Li-In co-doped wurtzite ZnO with 16.7% Li and 16.7% In on the cation sites, no applied stress, one SQS realization with cell contents Zn32Li8In8O48; DFT-PBEsol (remark: not checked against measurements; the gap is narrow, which makes responses unsure); open-circuit longitudinal sound velocity along the c axis: 5.31 km s⁻¹
Be-Ti co-doped wurtzite GaN with 4.17% Be and 4.17% Ti on the cation sites, no applied stress, one SQS realization with cell contents Ga44Be2Ti2N48; DFT (LDA) (remark: not checked against measurements); open-circuit longitudinal sound velocity along the c axis: 8.10 km s⁻¹
Li-Zr co-doped wurtzite GaN with 12.5% Li and 25% Zr on the cation sites, no applied stress, one SQS realization with cell contents Ga30Zr12Li6N48; DFT-r2SCAN (remark: not checked against measurements); open-circuit longitudinal sound velocity along the c axis: 6.20 km s⁻¹
wurtzite GaN doped with 8.33% Sc on the cation sites, no applied stress, one SQS realization with cell contents Ga44Sc4N48; DFT-HSE06 (remark: not checked against measurements); open-circuit longitudinal sound velocity along the c axis: 7.88 km s⁻¹
wurtzite AlN doped with 8.33% Lu on the cation sites, film orientation (0001), +2% biaxial strain, Al44Lu4N48 simulation cell, one quasi-random structure; DFT (LDA) (remark: not checked against measurements); open-circuit longitudinal sound velocity along the c axis: 8.86 km s⁻¹
wurtzite Al0.75Sc0.25N doped with 8.33% B on the cation sites, film orientation (0001), -2% biaxial strain, Al32Sc12B4N48 simulation cell, one quasi-random structure; DFT (LDA) (remark: not checked against measurements); open-circuit longitudinal sound velocity along the c axis: 9.47 km s⁻¹
wurtzite AlN with Y on 33.3% of the cation sites, (0001) film at +2% biaxial strain, one quasi-random Al32Y16N48 cell; DFT-r2SCAN (remark: not checked against measurements); open-circuit longitudinal sound velocity along the c axis: 7.90 km s⁻¹
wurtzite GaN with Sc on 41.7% of the cation sites, (0001) film at +2% biaxial strain, one quasi-random Ga28Sc20N48 cell; DFT-PBEsol (remark: not checked against measurements); open-circuit longitudinal sound velocity along the c axis: 6.41 km s⁻¹
wurtzite GaN with Mg on 25% of the cation sites and Mo on 8.33% of the cation sites, stress-free, one quasi-random Ga32Mg12Mo4N48 cell; DFT-HSE06 (remark: not checked against measurements); open-circuit longitudinal sound velocity along the c axis: 7.38 km s⁻¹
wurtzite AlN with Ca on 16.7% of the cation sites and Si on 16.7% of the cation sites, (0001) film at -2% biaxial strain, one quasi-random Al32Ca8Si8N48 cell; r2SCAN+rVV10 (remark: not checked against measurements); open-circuit longitudinal sound velocity along the c axis: 10.00 km s⁻¹
wurtzite AlN doped with 41.7% Lu on the cation sites, no applied stress, one SQS realization with cell contents Al28Lu20N48; DFT-HSE06; open-circuit longitudinal sound velocity along the c axis: 6.01 km s⁻¹
Mg-Ge co-doped wurtzite GaN with 8.33% Mg and 8.33% Ge on the cation sites, no applied stress, one SQS realization with cell contents Ga40Mg4Ge4N48; r2SCAN+rVV10 (remark: not checked against measurements); open-circuit longitudinal sound velocity along the c axis: 8.08 km s⁻¹
wurtzite AlN with Be on 8.33% of the cation sites and O on 8.33% of the anion sites, stress-free, one quasi-random Al44Be4N44O4 cell; DFT (LDA); open-circuit longitudinal sound velocity along the c axis: 10.95 km s⁻¹
Zn-Ti co-doped wurtzite GaN with 25% Zn and 25% Ti on the cation sites, no applied stress, one SQS realization with cell contents Ga24Zn12Ti12N48; DFT-HSE06 (remark: not checked against measurements); open-circuit longitudinal sound velocity along the c axis: 7.39 km s⁻¹
Mg-Hf co-doped wurtzite AlN with 16.7% Mg and 16.7% Hf on the cation sites, film orientation (0001), +3% biaxial strain, Al32Mg8Hf8N48 simulation cell, one quasi-random structure; DFT-PBEsol (remark: not checked against measurements); open-circuit longitudinal sound velocity along the c axis: 6.99 km s⁻¹
wurtzite Ga0.75Sc0.25N with La on 4.17% of the cation sites, stress-free, one quasi-random Ga34Sc12La2N48 cell; DFT-r2SCAN (remark: not checked against measurements); open-circuit longitudinal sound velocity along the c axis: 7.07 km s⁻¹
wurtzite Al0.67Sc0.33N with Hf on 2.08% of the cation sites and C on 2.08% of the anion sites, stress-free, one quasi-random Al31Sc16HfCN47 cell; DFT-r2SCAN; open-circuit longitudinal sound velocity along the c axis: 8.49 km s⁻¹
wurtzite Zn0.67Mg0.33O doped with 8.33% Sr on the cation sites, no applied stress, one SQS realization with cell contents Zn28Mg16Sr4O48; DFT (LDA) (remark: not checked against measurements); open-circuit longitudinal sound velocity along the c axis: 6.47 km s⁻¹
wurtzite GaN with Li on 4.17% of the cation sites and Si on 8.33% of the cation sites, stress-free, one quasi-random Ga42Si4Li2N48 cell; DFT-r2SCAN (remark: not checked against measurements); open-circuit longitudinal sound velocity along the c axis: 8.28 km s⁻¹
Zn-Hf co-doped wurtzite GaN with 8.33% Zn and 8.33% Hf on the cation sites, no applied stress, one SQS realization with cell contents Ga40Zn4Hf4N48; DFT-PBEsol (remark: not checked against measurements); open-circuit longitudinal sound velocity along the c axis: 7.08 km s⁻¹
wurtzite ZnO doped with 8.33% Sr on the cation sites, no applied stress, one SQS realization with cell contents Zn44Sr4O48; DFT-HSE06 (remark: not checked against measurements); open-circuit longitudinal sound velocity along the c axis: 6.12 km s⁻¹
Zn-Ti co-doped wurtzite AlN with 25% Zn and 25% Ti on the cation sites, no applied stress, one SQS realization with cell contents Al24Zn12Ti12N48; DFT-HSE06; open-circuit longitudinal sound velocity along the c axis: 8.34 km s⁻¹
wurtzite GaN with Mg on 18.8% of the cation sites and compensating vacancies on 6.25% of the N sites, stress-free, one quasi-random Ga39Mg9N45 cell; r2SCAN+rVV10 (remark: not checked against measurements); open-circuit longitudinal sound velocity along the c axis: 7.65 km s⁻¹
wurtzite Ga0.75Sc0.25N doped with 12.5% Gd on the cation sites, no applied stress, one SQS realization with cell contents Ga30Sc12Gd6N48; DFT (LDA) (remark: not checked against measurements); open-circuit longitudinal sound velocity along the c axis: 6.34 km s⁻¹
Ca-Zr co-doped wurtzite Al0.75Sc0.25N with 2.08% Ca and 2.08% Zr on the cation sites, no applied stress, one SQS realization with cell contents Al34Sc12ZrCaN48; DFT (LDA); open-circuit longitudinal sound velocity along the c axis: 8.88 km s⁻¹
Be-Sn co-doped wurtzite AlN with 25% Be and 25% Sn on the cation sites, no applied stress, one SQS realization with cell contents Al24Be12Sn12N48; r2SCAN+rVV10; open-circuit longitudinal sound velocity along the c axis: 8.67 km s⁻¹
Zn-Si co-doped wurtzite AlN with 4.17% Zn and 4.17% Si on the cation sites, no applied stress, one SQS realization with cell contents Al44Zn2Si2N48; DFT-HSE06; open-circuit longitudinal sound velocity along the c axis: 10.96 km s⁻¹
wurtzite AlN with Mg on 25% of the cation sites and Si on 25% of the cation sites, stress-free, one quasi-random Al24Mg12Si12N48 cell; DFT (LDA); open-circuit longitudinal sound velocity along the c axis: 10.45 km s⁻¹
wurtzite-structure AlN alloyed with Sc at 25% cation-site occupancy, Sc atoms filling entire columns along c, variable-cell relaxation to zero stress, Al36Sc12N48 supercell; DFT-r2SCAN; open-circuit longitudinal sound velocity along the c axis: 9.56 km s⁻¹
Mg-Hf co-doped wurtzite GaN with 8.33% Mg and 8.33% Hf on the cation sites, film orientation (0001), -2% biaxial strain, Ga40Mg4Hf4N48 simulation cell, one quasi-random structure; DFT-r2SCAN (remark: not checked against measurements); open-circuit longitudinal sound velocity along the c axis: 7.55 km s⁻¹
wz-AlN with In on 8.33% of all cation sites, added plane by plane to adjacent (0001) layers, variable-cell relaxation to zero stress, Al44In4N48 supercell; DFT-r2SCAN; open-circuit longitudinal sound velocity along the c axis: 10.33 km s⁻¹
wurtzite GaN with La on 16.7% of the cation sites, (0001) film at +2% biaxial strain, one quasi-random Ga40La8N48 cell; r2SCAN+rVV10 (remark: not checked against measurements); open-circuit longitudinal sound velocity along the c axis: 6.79 km s⁻¹